Calculated properties

| formula | method | remark | optical relative permittivity ε_opt | ε_static |
|---|---|---|---|---|
| amorphous (Ta2O5)0.302(Al2O3)0.286(TiO2)0.413 | r2SCAN+rVV10 | a learned potential made the glass | 3.98 | 15.8 |
| amorphous La60Ti25Zr10Ta5 oxide | r2SCAN+rVV10 | a learned potential made the glass | 4.38 | 24.1 |
| amorphous (Ta2O5)0.397(BaO)0.29(Ga2O3)0.13(GeO2)0.183 | r2SCAN+rVV10 | a learned potential made the glass | 3.74 | 15.7 |
| amorphous Si43N27H21C9 (density 2.401 g/cm³) | r2SCAN+rVV10 | a learned potential made the glass | 6.25 | 9.54 |
| amorphous Si25Sb7Te68 (at.%) | r2SCAN+rVV10 | a learned potential made the glass | 9.97 | 14.8 |
| amorphous SiO1.556N0.296 | r2SCAN+rVV10 | a learned potential made the glass; the cells have voids | 2.40 | 4.45 |
| amorphous Ge6Se94 (at.%) | r2SCAN+rVV10 | a learned potential made the glass | 7.09 | 8.54 |
| amorphous Zr0.56Hf0.37La0.07O1.087N0.585 | r2SCAN+rVV10 | a learned potential made the glass | 5.70 | 26.4 |
| amorphous In8Ge20Se72 (at.%) | r2SCAN+rVV10 | a learned potential made the glass | 6.65 | 10.7 |
| amorphous In2O3–ZnO–Ga2O3 (36.2 mol% In2O3, 46.2 mol% ZnO, 17.7 mol% Ga2O3) | r2SCAN+rVV10 | a learned potential made the glass | 4.25 | 13.9 |
| amorphous Si0.75B0.25O0.732N0.762 | r2SCAN+rVV10 | a learned potential made the glass | 3.04 | 5.82 |
| amorphous (ZnO)0.58(SnO2)0.31(MgO)0.11 | r2SCAN+rVV10 | a learned potential made the glass | 4.15 | 14.3 |